First-principles data

Within ωB97M-V//r²SCAN+rVV10, the etch step Br2(g) → Br (on 1 O) + Br (on 2 Zr), with the surface's O-Zr and Zr-O formed, and O-Zr and Zr-O parted (Br2 breaking its Br-Br bond) on clean monoclinic ZrO₂(001) surface (1.07 nm^2 surface supercell) (remark: not checked against measurements; a higher saddle may lie on the way; the saddle covers only a later part of the step; the saddle covers only part of the step; the saddle may be that of another motion; the surface is metastable, as it has a lower form) is found to have a reverse barrier of 0.25 eV.
the decomposition of surface-bound TaI₅ to surface-bound TaI₄ and I on Al-terminated Al₃Ta(110) bearing an I precoverage of 5.7 per nm² (cell cross-section 1.4 nm^2) was studied in harmonic transition-state theory on RPBE//rev-vdW-DF2 (remark: the layer rearranges into a higher form than its reference, and a lower one may exist; no saddle was found on the path; may be too fast, as any rise to the separated fragments isn't counted; the reactant is unbound in this method, so this means little), where its log10 of the forward rate constant in s⁻¹ (200 °C) equals 6.0, its log10 of the forward rate constant in s⁻¹ (300 °C) equals 7.4 and its log10 of the forward rate constant in s⁻¹ (400 °C) equals 8.4.
A C–Mg defect pair (C_O–Mg_Hf) in baddeleyite-type HfO₂ (charge +1, spin 1/2, on the O site with 3 Hf at a mean 2.08 Å, about C1 symmetry, nucleus: O with 4 Hf at 2.12 to 2.27 Å and 1 O at 2.42 Å, 2.47 Å from the atom with the most spin) was studied in hybrid DFT (HSE06), where its isotropic ¹⁷O hyperfine coupling a equals -9.69 MHz, its axial ¹⁷O hyperfine coupling b (A∥ = a + 2b) equals -2.94 MHz, its quadrupole coupling eQVzz/h of ¹⁷O equals -1.00 MHz, its field-gradient asymmetry η equals 0.72, its net spin on the atom (in its Voronoi cell) equals 0.021 electrons and its net s spin on the atom (in its PAW sphere) equals 0.001 electrons.
the MoCl₄ + SiH₃ → MoCl₃ + SiH₃Cl reaction with all species adsorbed on Si-terminated Mo₅Si₃(110) was studied in harmonic transition-state theory on r²SCAN+rVV10//rev-vdW-DF2 (remark: the same calculation in rev-vdW-DF2 missed its lab check on barriers; the barrier may be far too high, as the path may not begin at the reactant's lowest pose; the path may not begin at the reactant's pose), where its log10 of the backward rate constant in s⁻¹ (300 °C, per site at unit coverages) equals -4.0.
An O atom (of a hydroxyl; neighbours Zn at 2.04 Å (which has 4 O), Zn at 2.05 Å (4 O), In at 2.21 Å (6 O); H at 1.005 Å; 1.01 Å from the defect) at interstitial H (charge +1; as a hydroxyl; nearest metals Zn at 2.3 Å, Zn at 2.4 Å, In at 2.7 Å, Zn at 2.9 Å and Zn at 3.2 Å) in amorphous In-Zn-O with In:Zn = 1:3 (smeared by 1 eV, energy axis anchored to the peak position measured for ZnO) was studied in r²SCAN with half a core hole (remark: such values missed their lab check; a learned potential made the glass; includes a lasting rearrangement of the glass), where its onset of the O K-edge absorption (where the cross-section reaches 0.25 Mb) equals 533.36 eV, its centroid of the O K-edge absorption (over 528 to 548 eV) equals 540.32 eV, its peak energy of the O K-edge absorption (1st of 3 peaks) equals 538.1 eV, its peak energy of the O K-edge absorption (2nd of 3 peaks) equals 541.0 eV and its peak energy of the O K-edge absorption (3rd of 3 peaks) equals 546.9 eV.
The reaction Cd* + 2 F* + 2 HI(g) → Cd vacancy + CdI2(g) + 2 HF(g) at a top Cd atom (originally bonded to 7 F) on CdF2(111) (1.50 nm² cell) was studied in ωB97M-V//r²SCAN+rVV10 (remark: r2SCAN+rVV10 missed its lab check on which materials etch), where its overall reaction energy per atom removed equals 2.14 eV.
Within DD-r²SCAN, a Ge atom occupying a Ti lattice site in anatase (TiO₂) (spin-polarized, total moment 1 μB at charge state +1 and 0 μB at charge state 0) (remark: such values missed their lab check) is found to have an effective phonon energy (charge +1, along the +1/0 configuration coordinate) of 39 meV, a relaxation energy (charge 0, from the geometry of charge +1) of 1.51 eV, a Huang Rhys factor (charge 0, from the geometry of charge +1) of 30, an effective phonon energy (charge 0, along the +1/0 configuration coordinate) of 47 meV and an emission width at 0 K (electron capture at charge +1) of 0.65 eV.
An interstitial K atom in monoclinic ordered Sc₀.₁₂₅Al₀.₈₇₅N (Cm) (alloy with ordered site occupancies) was studied in DFT (r2SCAN) (remark: this charge state isn't settled), where its Bader charge of the K atom (defect charge +1) equals 0.57 e and its Bader charge of the K atom (defect charge -1) equals 0.53 e.
An ordered monolayer of the thiol C4H10S (R-SH → RS* + ½ H2, R = butyl) on clean ZrN(100) surface (packing density 3.18 molecules/nm², 1 per supercell) was studied in r²SCAN+rVV10 on rev-vdW-DF2 geometries (remark: this kind of calculation missed its lab check; such changes were mostly too negative), where its change in work function on coating equals 0.91 eV.
In migration by the vacancy mechanism in Ta2N (P-31m) (on Ta's site, paired with a vacancy of Ta) was studied in DFT (r2SCAN), where its Bader charge of In (in the lowest state) equals 0.36 e, its magnetic moment of In (in the lowest state) equals 0 μB, its relaxation volume (in the lowest state) equals -0.2 Å³, its shortest In-N distance (in the lowest state) equals 2.33 Å and its shortest In-Ta distance (in the lowest state) equals 2.89 Å.
Within DFT (PBEsol), a sheet of NbOI₂-type NbOFCl, F side up and Cl side down (homogeneous switching at fixed cell) (remark: not checked against measurements) is found to have a switching barrier of 5.85 meV per 8-atom cell.
gaseous Nb(OEt)4 (name: tetraethoxoniobium) was studied in binary-encounter-Bethe (BEB) theory on G0W0 levels//ωB97X-D3(BJ) (remark: not checked against measurements), where its total electron-impact ionization cross section at 8 eV equals 0.273 Å², its total electron-impact ionization cross section at 10 eV equals 0.553 Å², its total electron-impact ionization cross section at 12 eV equals 1.82 Å², its total electron-impact ionization cross section at 15 eV equals 5.12 Å², its total electron-impact ionization cross section at 20 eV equals 12.9 Å² and its total electron-impact ionization cross section at 30 eV equals 24.4 Å².
Within rev-vdW-DF2, NH₃ adsorbed on Ru(0001) already carrying 2.9 PF₃ adsorbates per square nanometre (cell cross-section 1.02 nm^2) is found to have a shortest bond from adsorbate N to surface Ru of 2.20 Å and a N-H bond length within the adsorbate of 1.03 Å.
Within DFT (r2SCAN), the H interstitial near the Al₂O₃/4H-SiC(0001) interface (5.1 Å into 4H-SiC from interface 2, C face (0001̄) of 4H-SiC against Al₂O₃, bonded to 1 C + 1 Si at charge +1 and to 3 Si at charge -1) (remark: one site in one model; a metastable level in HSE06; the same calculation in HSE06 missed its lab check) is found to have a transition level above valence band of 4H-SiC (+1/0) of 1.76 eV and a transition level above valence band of 4H-SiC (0/-1) of 0.94 eV.
Within LAK + Landauer transport, interstitial C at the asymmetric 35.4° grain boundary (1 -4 1)/(-11 -4 5) (Σ27) in fcc Ir (site ranked 18 of 148 from the most stable by a learned potential, 1.06 solute atoms per nm²) (remark: the same calculation in r2SCAN missed its lab check on pure metals' clean boundaries) is found to have a specific resistance added to the clean boundary's of 0.011 fΩ m², a specific resistance of 0.660 fΩ m², a mean electron reflection probability (incident from the (1 -4 1) grain) of 57.3 %, a mean electron reflection probability (incident from the (-11 -4 5) grain) of 56.5 % and a Landauer conductance per area of 0.8624 ×10¹⁵ S/m².
Within DFT (r2SCAN), a Mg–Be defect pair (Mg_Ga–Beᵢ) in GaN (lowest-energy configuration for each charge state) (remark: not checked against measurements) is found to have a relaxation volume (charge +1, Fermi level at the valence band top) of 7.9 Å³, a relaxation volume (charge +1, Fermi level at the conduction band bottom) of 13.6 Å³, a slope of the formation energy with tensile biaxial strain in the (001) plane (charge +1, Fermi level at the valence band top) of -115 meV/%, a slope of the formation energy with tensile strain under uniaxial stress along [100] (charge +1, Fermi level at the valence band top, minimum over orientations) of -48 meV/% and a slope of the formation energy with tensile strain under uniaxial stress along [100] (charge +1, Fermi level at the valence band top, maximum over orientations) of -21 meV/%.
Within PBEsol on r²SCAN+rVV10 geometries, an anatase-based superlattice with TiO₂ and GeO₂ layers parallel to the (100) plane (2 and 2 cation planes in turn, stress-free, space group Pmna, the ideal anatase cell's axes) (remark: not checked against measurements) is found to have a mean Born effective charge of O along a of -2.56 e, a mean Born effective charge of O along b of -2.67 e and a mean Born effective charge of O along c of -2.41 e.
Within ωB97M-V/SMD//B3LYP-D4, the third transition state in the aqueous cleavage of the Ge-Ge bond of Ge(OH)3-GeH3 (a cluster model of germanium) by HF2⁻ with NH4⁺ (3 further explicit waters, etchant at 1 mol/L, its parts already together, associative path; at this point: H transfer) is found to have an intrinsic atomic orbital charge on the central Ge of 1.81 e and an intrinsic atomic orbital charge on the leaving Ge of -0.17 e.
Within RPBE on r²SCAN+rVV10 geometries, the Mo/o-Hf₀.₅Zr₀.₅O₂/Mo stack in short circuit ((001)-oriented Pca2_1 film, (110)-oriented metal) (8 cation planes thick, ordered alloy, bcc Mo strained to fit the film, abrupt single-domain model, polarization counted from cubic fluorite, with 1 O added for each outermost cation at its top interface, at the top electrode) (remark: the same calculation in r2SCAN+rVV10 missed its lab check; includes any change in the interface's bonding) is found to have a change in the electron barrier on polarization switching (pointing away from the electrode minus toward it) of 0.27 eV.
the reaction HCOOH* → HCOO* + H* on Mo(110) precovered with 4.5 N(CH3)2 per nm² (1.12 nm² cell) was studied in harmonic transition-state theory on r²SCAN+rVV10//rev-vdW-DF2 (remark: the same calculation in rev-vdW-DF2 missed its lab check on clean surfaces' barriers; the layer rearranges into a higher form than its reference, and a lower one may exist; the barrier may be too high, as the path starts above the reactants' lowest state), where its log10 of the forward rate constant in s⁻¹ (200 °C) equals 9.2, its log10 of the forward rate constant in s⁻¹ (300 °C) equals 9.9 and its log10 of the forward rate constant in s⁻¹ (400 °C) equals 10.5.
Within DFT (r2SCAN), Au impurity in tetragonal Nb₄N₃ (I4/mmm) (chemical potentials bounded by the elemental phases or spontaneous vacancy formation, competing compounds not considered) (remark: this method missed its lab check; this route is in doubt) is found to have an equilibrium activation energy of diffusion by Nb vacancies, from its most stable site (Nb-rich) of 4.86 eV and an equilibrium activation energy of diffusion by Nb vacancies, from its most stable site (N-rich) of 3.23 eV.
Within ωB97M-V/SMD//B3LYP-D4, the second intermediate in the aqueous cleavage of the Si-C bond of SiF3-CF3 (a cluster model of a low-k film, as made or after a plasma) by HF2⁻ (3 further explicit waters, etchant at 1 mol/L, associative path; at this point: adduct) is found to have a Si-C Wiberg bond order (bond to the leaving group) of 0.60, an intrinsic atomic orbital charge on the central Si of 1.88 e and an intrinsic atomic orbital charge on the leaving C of 0.54 e.
a slab model of the orthorhombic Pca21 Hf₀.₅Zr₀.₅O₂ (100) surface (free-standing, 6 cation layers) (c-axis polar, Hf and Zr planes alternating, (1×2) cell, no adsorbates, 2 In substituted for Hf and 1 O vacancy in each 51 Å² cell, dopants in the first cation layer at the face of lower vacuum level before doping) was studied in one-shot HSE06 on r²SCAN+rVV10 orbitals and geometries (remark: the same calculation in r2SCAN+rVV10 missed its lab check; the doped film is only metastable; the doped film is only metastable with the dopants in the middle; includes a rearrangement of a face with the dopants in the middle), where its segregation energy from the film's middle (negative if favorable) equals -0.618 eV per In.
Within DFT (r2SCAN), an O atom (bonded to 1 Ga and 3 Zn; 2.86 Å from the defect) at an O vacancy (charge 0; the missing O was bonded to 1 Ga and 2 Zn; nearest metals Zn at 1.6 Å, Zn at 1.6 Å, Ga at 1.6 Å, Zn at 3.3 Å and Zn at 3.4 Å) in amorphous Ga-Zn-O with Ga:Zn = 1:2 (remark: such values missed their lab check; a learned potential made the glass) is found to have a quadrupole coupling C_Q of ¹⁷O of -2.98 MHz and a field-gradient asymmetry η of 0.23.